Computed values

- 3C-SiC (space group F-43m), Ta on C's site, charge +1, Ta relaxed off the site, no free-carrier scattering, 1e20 defects/cm³, 300 K, relaxation-time approximation: PBEsol (partly with r2SCAN force constants) + T-matrix and Boltzmann transport (remark: the same calculation in r2SCAN missed its lab check on dopants that give free carriers; the defect's scattering is probably a little low; may not be converged in the phonon mesh; from a small supercell, whose images affect the defect strongly) upper cutoff frequency for 50% of the cumulative phonon thermal conductivity 2.5 THz, phonon MFP at 50% thermal conductivity accumulation 210 nm
- wurtzite GaN, vacancy-silicon pair (V_Ga–Si_Ga), charge 0, spin 1, about C1 symmetry, nucleus: Ga with 4 N at 1.91 to 1.99 Å, 5.15 Å from the atom with the most spin: PBEsol on HSE06 geometries (remark: the ground state is unsure) ⁶⁹Ga quadrupole coupling constant -15.7 MHz, Voronoi atomic spin population ρ -0.002 electrons
- CHC(C)OH adsorbed on the Rh(211) surface: rev-vdW-DF2 minimum bond length from adsorbed-species carbon to surface rhodium 1.94 Å, longest carbon-carbon bond length in the adsorbate 1.44 Å, length of the C–H bond in the adsorbed state 1.10 Å, length of the C–O bond in the adsorbed state 1.34 Å, length of the O–H bond in the adsorbed state 0.99 Å
- InGaZnO₄ in a low-density amorphous state at 4.75 g/cm³, O atom (bonded to 1 In, 1 Ga and 1 Zn; 2.99 Å from the defect) at interstitial H (charge -1; as H on metal; nearest metals In at 1.7 Å, Zn at 3.2 Å, Ga at 3.4 Å, Ga at 3.7 Å and Zn at 3.8 Å): r2SCAN meta-GGA (remark: such values missed their lab check; a learned potential made the glass; usually not the lowest form at this charge) NQCC C_Q for ¹⁷O -4.55 MHz, electric field gradient asymmetry parameter 0.72
- Al(111) whose terrace holds 3.6 Cl atoms per nm², etch step *AlCl2 + *Cl → AlCl3(g) (the Al is an adatom, and takes Cl from the terrace), cell area 1.10 nm²: r2SCAN+rVV10 ΔZPE of the barrier -0.01 eV
- RuH* on Al-terminated RuAl(100): rev-vdW-DF2 net Bader charge of the adsorbate -1.93 e, work function change upon adsorption at one adsorbate per 1.07 nm² 0.32 eV, top harmonic vibrational frequency of the adsorbed species 1785 cm-1
- gas-phase dissociative electron attachment e⁻ + 1-C6H12 → CH2CHCH2CH2CH2⁻ + CH3, parent molecule: 1-hexene: ωB97M-V//ωB97X-D3(BJ) (remark: not checked against measurements) thermodynamic threshold (T = 0 K) 3.68 eV
- Ru(0001) (clean surface), reaction triazole → C2H2N3* + H* (by N-H scission; triazole = 1,2,4-triazole), surface cell area 1.01 nm², p = 10 Pa: transition-state theory on optB88-vdW//r2SCAN+rVV10 (remark: r2SCAN+rVV10 missed its lab check on sticking probabilities; with estimated vibrations) common logarithm of the forward reaction rate coefficient (per second, from the adsorbed state) at 250 °C 11.0
- α-cristobalite SiO₂(101) with 4.9 single Si-OH groups per nm², etch step (*O)3Si(OH) + FNO(g) → (*O)3SiF + OH(NO)(g) (FNO replacing OH), cell area 1.63 nm²: ωB97M-V//r2SCAN+rVV10 with a CCSD(T) cluster correction (remark: r2SCAN+rVV10 missed its lab check on barriers; a lower path may exist) activation energy E_a, referenced to the adsorbed state 0.84 eV, relative energy of the transition state, with the separated reactants as zero 0.39 eV, transition-state energy relative to the adsorbed products 1.27 eV, overall barrier including desorption (largest rise from any state to a later one) 0.84 eV
- zirconium-alloyed rutile TiO₂ containing 1 Zr in place of Ti per 8 formula units, commensurately strained (101) thin film on SnO₂, film space group P1, ideal rutile frame, monodomain, mechanically clamped (constant strain), 0 K: r2SCAN+rVV10 with PBEsol's Born charges and ε∞ (remark: this method missed its lab check; for one orientation of the dopants; the cell is polar, so this may be a frozen ferroelectric's response; undoped rutile TiO2 comes out much too soft) smallest eigenvalue of the static dielectric tensor 70.7, middle eigenvalue of the static dielectric tensor 175, static dielectric constant ε_s (largest principal component) 198
- amorphous RuO₂ film on Ru(0001) bearing 3.8 OH/nm² (model of the native oxide on Ru), tetrakis(dimethylamido)hafnium adsorbed on a full inhibitor layer of acetic acid (bound by AcOH + OH* → C2H3O2* + H2O; 3.8 per nm²), less one molecule per cell,, supercell area of 1.57 nm²: optB88-vdW//r2SCAN+rVV10 (remark: not checked against measurements; a better pose may have been missed; its electronic state is in doubt; one patch of a glass that a learned potential made; the reference layer relaxed to a lower form) adsorption energy for molecular (undissociated) adsorption, negative if favourable -1.30 eV
- AlH₂(CH₂CHCH₂)* dissociation into AlH₂* and CH₂CHCH₂* on the Al/Co-terminated CoAl(110) surface: harmonic transition-state theory on rev-vdW-DF2 (remark: this method missed its lab check on barriers) log10 of the forward rate constant in s⁻¹ at 200 °C 5.4, log10 of the forward rate constant in s⁻¹ at 300 °C 6.3, log10 of the forward rate constant in s⁻¹ at 400 °C 6.9, 300 °C reverse rate constant per site at unit coverages, log10(k/s⁻¹) 5.5, log10 of the reaction probability per incident gas molecule at 300 °C 0.0